Simulation summary

* CrMo₆Nb (Amm2): DFT (r2SCAN) magnetic moment at the Nb site -0.17 Bohr magnetons, magnetic moment at the Cr site 1.32 Bohr magnetons
* Pd₂Ni₃Fe₃ (Pmmm): DFT (r2SCAN) magnetic moment at the Pd site 0.34 Bohr magnetons
* Co3Te8 (R-3): DFT (r2SCAN) magnetic moment at the Co site 0.57 Bohr magnetons
* IrCo₄Ta (F-43m): DFT (r2SCAN) magnetic moment at the Ta site -0.28 Bohr magnetons, magnetic moment at the Co site 1.94 Bohr magnetons, magnetic moment at the Ir site 0.53 Bohr magnetons
* NpCu₂Li₂Te₄ (C2/m): r2SCAN+rVV10 magnetic moment at the Cu site -0.04 Bohr magnetons, magnetic moment at the Np site 3.56 Bohr magnetons
* Y6In2O (Fm-3m): DFT (r2SCAN) magnetic moment at the Y site 0.18 Bohr magnetons, magnetic moment at the In site -0.06 Bohr magnetons, magnetic moment at the O site 0.03 Bohr magnetons
* Pu₂LiCs₃Se₆ (C2/m): r2SCAN+rVV10 magnetic moment at the Pu site 4.25 Bohr magnetons
* C5H6N2NiO6 (P-1): r2SCAN+U+rVV10 magnetic moment at the Ni site 1.71 Bohr magnetons
* VSb₂F₈ (C2/c): r2SCAN+U magnetic moment at the V site 2.27 Bohr magnetons
* VZnO₃ (P-1): r2SCAN+U magnetic moment at the V site 0.78 Bohr magnetons
* Pt₃Ir₂Ni₄ (C2/m): DFT (r2SCAN) magnetic moment at the Ir site 0.53 Bohr magnetons
* BaCmCl₅ (C2/c): r2SCAN+rVV10 Cm local moment mCm 6.72 Bohr magnetons
* SnV₂Ta (Ama2): DFT (r2SCAN) magnetic moment at the Ta site -0.09 Bohr magnetons
* GaNi₉Ti₂ (P4/mmm): DFT (r2SCAN) magnetic moment at the Ti site -0.05 Bohr magnetons
* VNa₂Cs₃F₉ (C2/m): r2SCAN+U magnetic moment at the V site 0.79 Bohr magnetons
* MoNaCsBr₆ (P312): r2SCAN+U+rVV10 magnetic moment at the Mo site 1.62 Bohr magnetons